DFT results

- ZnEt2 adsorbed on bare θ-TaN(0001), ending in Ta, coverage 1.12 per nm², intact: r2SCAN+rVV10 (remark: the surface is metastable, as it has a lower form; at best metastable, as a reacted form is lower in r2SCAN+rVV10) shortest interfacial Zn-Ta bond, adsorbate Zn to substrate Ta 2.68 Å, shortest interfacial C-Ta bond, adsorbate C to substrate Ta 2.29 Å, shortest interfacial H-Ta bond, adsorbate H to substrate Ta 2.00 Å, largest change in d(Zn–C) from the free to the adsorbed molecule 0.308 Å, largest change in d(C–H) from the free to the adsorbed molecule 0.162 Å, maximum adsorption-induced C–C bond length change -0.014 Å